largely disordered IrSc/amorphous ZrO2 stack, with 4.5 interfacial O atoms per nm² by r²SCAN with HSE06 band edges (remark: a learned potential made the glass; doubtful) -> p-type barrier height 4.079 eV
cubic LiBr(100) on top of zircon-type HfSiO4(101) by r²SCAN+rVV10 with HSE06 band edges -> valence band offset ΔEv (positive if lower in the substrate) 1.28 eV, conduction band offset ΔEc (positive if lower in the substrate) 0.12 eV